DFT results

We ran HSE06 on neutral antisite niobium on the scandium sublattice in ScNbPd₆ (space group P4/mmm) (32-atom supercell, referenced to the pure elements) (remark: doubtful: it includes the strain energy of another functional's geometry) and found that its formation energy E_f is 3.40 eV.
We ran r2SCAN on a neutral Cd vacancy (next to 1 S and 3 Se) in Cd2ZnS2Se (space group P3m1) (24-atom cell, from the pure elements) (remark: doubtful) and found that its formation energy E_f is 3.45 eV.
When neutral antisite indium on the aluminum sublattice (site 2 of 3) in In₂Ga₃Al₃Sb₈ (space group P1) (32-atom supercell, referenced to the pure elements) is calculated with r2SCAN, the formation energy E_f is 0.14 eV.
When a neutral Au interstitial in RbK3Au2P2 (space group Pm) (32-atom cell, from the pure elements) is calculated with LDA (remark: doubtful: it includes the strain energy of another functional's geometry), the formation energy E_f is 1.07 eV.
When neutral antisite rhodium on the molybdenum sublattice in MoRh₂ (space group Cmcm) (36-atom supercell, Rh-rich conditions) is calculated with r2SCAN, the formation energy E_f is -0.46 eV.
We ran r2SCAN on the neutral barium vacancy in Ba₂CN₂Br₂ (space group C2/m) (28-atom supercell, referenced to the pure elements) and found that its formation energy E_f is 8.31 eV.
When a neutral Co vacancy in Fe7Co (space group I4/mmm) (32-atom cell, Co-rich) is calculated with PBEsol, the formation energy E_f is 2.49 eV.
When neutral antisite ruthenium on the tungsten sublattice in Ta₃NbW₂Ru₂ (space group Pmm2) (32-atom supercell, referenced to the pure elements) is calculated with HSE06 (remark: doubtful: it includes the strain energy of another functional's geometry), the formation energy E_f is -0.66 eV.
When the neutral sulfur vacancy in MgCdSTe (space group Pmm2) (32-atom supercell, referenced to the pure elements) is calculated with PET-OMat-S (machine-learned potential), the formation energy E_f is 3.19 eV.
We ran N12 on the neutral manganese self-interstitial in MgMnCo₃O₈ (space group C2) (26-atom supercell, referenced to the pure elements) (remark: doubtful: it includes the strain energy of another functional's geometry) and found that its formation energy E_f is -1.44 eV.
We ran PBEsol on neutral antisite tin on the silicon sublattice (site 11 of 12) in Sn₃GeSi₁₂ (space group Cm) (32-atom supercell, referenced to the pure elements) (remark: doubtful: it relaxed to a cell whose proportions differ from the given one's by over 8%) and found that its formation energy E_f is 0.12 eV.
When neutral antisite mercury on the cadmium sublattice in CdHgSSe (space group Pmn2₁) (32-atom supercell, referenced to the pure elements) is calculated with PBEsol, the formation energy E_f is 0.77 eV.